DFT results

amorphous SiO2 with 4.1 OH per nm², reaction O-H* + AlEt3 → O-AlEt2* + C2H6 (AlEt3 = triethylaluminium) at a full inhibitor layer of (dimethylamino)trimethylsilane (bound by SiMe3(NMe2) + H* → SiC3H9* + C2H7N; 2.8 per nm²), 1.45 nm² cell, gas at 10 Pa; transition-state theory on rev-vdW-DF2//r²SCAN+rVV10 (remark: not checked against measurements; one patch of a glass that a learned potential made; the slab has a lower form; with estimated vibrations); Arrhenius activation energy of the reaction from the adsorbed state (250 °C) 1.69 eV; log10 of the rate constant of the reaction from the adsorbed state in s⁻¹ (250 °C) -6.4; log10 of the reverse rate constant in s⁻¹ (250 °C) -18.4; log10 of the reaction probability per collision (250 °C) -19.3
zincblende InP (F-43m, no. 216), substitutional niobium on the indium site, charge state +2, free-carrier scattering neglected, defect concentration 1 × 10²⁰ cm⁻³, T = 300 K, RTA; PBEsol (partly with r²SCAN force constants) + T-matrix and Boltzmann transport (remark: the same calculation in r2SCAN missed its lab check on dopants that give free carriers; the defect's scattering is probably a little low; from a small supercell, whose images affect the defect strongly); phonon frequency (below which 50% of the heat is carried) 0.97 THz; phonon mean free path (below which 50% of the heat is carried) 430 nm
bare tungsten(110), reaction Mo(C6H6)2 → C12H11Mo* + H* (by C-H scission) at a full inhibitor layer of butanethiol (bound by BuSH → C4H9* + S* + ½ H2; 2.7 per nm²), less one molecule per cell,, 1.48 nm² surface unit cell, gas-phase pressure of 10 Pa; transition-state theory on optB88-vdW//r²SCAN+rVV10 (remark: not checked against measurements; a by-product's leaving isn't counted; a higher saddle may lie on the way; a spectator ligand has slipped on or left its metal; a structure isn't fully relaxed; an unconfirmed saddle; assumes that the H is carried off; other bonds change too; the inhibitors move aside, over an unknown barrier; with estimated vibrations); log10 of the net rate per site in s⁻¹, ignoring competing reactions (150 °C) 4.1; log10 of the net rate per site in s⁻¹, ignoring competing reactions (250 °C) 4.2; log10 of the net rate per site in s⁻¹, ignoring competing reactions (350 °C) 4.1
amorphous In-Ga-Zn-O (In:Ga:Zn = 5:1:3), In atom (bonded to 5 O; to 6 O without the defect; 2.83 Å from the defect) at interstitial H (charge -1; as a hydroxyl; nearest metals Zn at 2.7 Å, In at 2.8 Å, In at 2.8 Å, In at 2.8 Å and Zn at 2.9 Å); HSE06 on r²SCAN geometries (remark: such values missed their lab check, which had only other elements; a learned potential made the glass; it may ionize in a larger cell; metals trap two of the electrons, and in HSE06 such forms are almost never as stable as charge +1; includes a lasting rearrangement of the glass); quadrupole coupling C_Q of ¹¹⁵In 198 MHz
tungstenite (WS₂) (P6₃/mmc, no. 194), substitutional cerium on the tungsten site, μ_i = μ_i(pure element) for every species; HSE06 (remark: a hybrid suits this metal reservoir poorly; not checked against measurements); formation energy with Fermi level in mid gap -0.08 eV; most stable charge with Fermi level in mid gap -2 e; formation energy with Fermi level at valence band top (charge -1) 0.76 eV; formation energy with Fermi level at valence band top (charge -2) 1.51 eV
gaseous BFCl, name: chlorofluoroboron; ωB97M-V without VV10//ωB97X-D3(BJ); dipole moment 0.17 D
(314) twin boundary in MoSi₂ with the C11b structure; r²SCAN (remark: not checked against measurements); grain boundary energy 2.062 J/m²; excess volume per area 0.15 Å
an isolated pair of neutral Cr and W atoms, lowest electronic state found, spin-unrestricted; scalar-relativistic r²SCAN; net number of unpaired spins (0.8 Å apart) 0.00; net number of unpaired spins (0.9 Å apart) 0.00; net number of unpaired spins (1 Å apart) 0.00; net number of unpaired spins (1.1 Å apart) 0.00; net number of unpaired spins (1.2 Å apart) 0.00; net number of unpaired spins (1.3 Å apart) 0.00
interstitial Mg atom in sp²-bonded a-BN, q = +2, midgap Fermi level, mean over the most stable site in each supercell; r²SCAN+rVV10 on r²SCAN geometries (remark: not checked against measurements; the glass is a bond-switching model; the glass settled further in some cells); solution energy (against bulk Mg) -0.30 eV; solution energy (against a free Mg atom) -2.12 eV
amorphous In-Ga-Zn-O (In:Ga:Zn = 3:1:1), O atom (bonded to 3 In and 1 Ga at 1.98 to 2.25 Å), defect-free, melt-quenched sample 1; r²SCAN (remark: such values missed their lab check; a learned potential made the glass); quadrupole coupling C_Q of ¹⁷O 2.22 MHz; field-gradient asymmetry η 0.66
zincblende GaP (F-43m, no. 216), substitutional hydrogen on the phosphorus site, neutral charge state, relaxed off-site H, interstitial-vacancy-like configuration; HSE06; distance from H to Ga (the 2 nearest Ga among the neighbors of H and of its starting site) 1.85 Å; stretching force constant between H and Ga (the 2 nearest Ga among the neighbors of H and of its starting site) 0.0 eV/Å²; distance from H to Ga (the 3rd to 4th nearest Ga among the neighbors of H and of its starting site) 3.04 Å; stretching force constant between H and Ga (the 3rd to 4th nearest Ga among the neighbors of H and of its starting site) 0.2 eV/Å²
La on Ti's site in a stack of monoclinic ZrO₂(010) between TiN(001) electrodes with 5.5 more O per nm², outermost electrode layer at interface 1, site coordinated by 5 N + 1 O, 9.2×10¹³ cm⁻²; HSE06 (remark: one site in one model); Bader charge of the La atom 1.98 e